In<sub>2</sub>GaSe<sub>4</sub> [I-42m]; r²SCAN+rVV10; V<sub>zz</sub>(In) 3.83 ×10²¹ V/m²; EFG asymmetry parameter η at the In site 0.00; In NQCC (absolute value) 71.4 MHz; highest ν<sub>NQR</sub>(In) 11.9 MHz; V<sub>zz</sub>(Ga) 5.26 ×10²¹ V/m²; EFG asymmetry parameter η at the Ga site 0.00
α-LiAlH<sub>4</sub> [P2<sub>1</sub>/c]; r2SCAN meta-GGA; V<sub>zz</sub>(Li) 0.043 ×10²¹ V/m²; EFG asymmetry parameter η at the Li site 0.51; Li NQCC (absolute value) 0.041 MHz; highest ν<sub>NQR</sub>(Li) 0.021 MHz; V<sub>zz</sub>(Al) 0.99 ×10²¹ V/m²; EFG asymmetry parameter η at the Al site 0.33
NaNiIO6 [P312]; r2SCAN meta-GGA; V<sub>zz</sub>(O) -14.3 ×10²¹ V/m²; EFG asymmetry parameter η at the O site 0.69; O NQCC (absolute value) 8.87 MHz; highest ν<sub>NQR</sub>(O) 2.47 MHz
Sc<sub>5</sub>Si<sub>2</sub>Sb<sub>2</sub> [Cmce]; r2SCAN meta-GGA; V<sub>zz</sub>(Si) 2.73 ×10²¹ V/m²; EFG asymmetry parameter η at the Si site 0.29; V<sub>zz</sub>(Sb) -3.03 ×10²¹ V/m²; EFG asymmetry parameter η at the Sb site 0.75; Sb NQCC (absolute value) 39.7 MHz; highest ν<sub>NQR</sub>(Sb) 11.0 MHz